MoS2, two-dimensional crystal, -1.6% in-plane uniaxial strain perpendicular to the shortest lattice vector
functional: HSE06@PBE
theoretical electronic band gap: 2.46 eV

Ta2Nb3C5 (space group Immm)
functional: revPBE
theoretical electronic band gap: 0.00 eV

In3GaS6 (space group R3), +3% biaxial (0001) strain at constant perpendicular cell length
functional: HSEsol
theoretical electronic band gap: 0.76 eV

Ga5AlN6 (space group R3)
functional: GGA-PBEsol
theoretical electronic band gap: 2.26 eV